Computed values

compound; case; functional; remark; ν̃_harm [cm^-1]
clean Si(111)-2×2 with adatoms; band of the Si-H stretch of SiH bonded to three Si (one mode per cell) at the reacting site after the step GeH4(g) → GeH3* + H* (at an adatom and the nearest rest atom (bare Si and bare Si)), 1.5 nm² cell; rev-vdW-DF2; the product may have lower forms; 2072
bare α-quartz SiO2(0001), closed by siloxane bridges; "band of the scissor of CH2 bonded to C and N (mixed with the antisymmetric deformation of CH3 bonded to C; the higher in wavenumber of 2 such; one mode per cell) at the reacting site after the step Hf(NEtMe)4 → Hf(NEtMe)3* + NEtMe*, 1.4 nm² cell"; r²SCAN+rVV10; "such values missed their lab check in r2SCAN+rVV10; the product may have lower forms"; 1499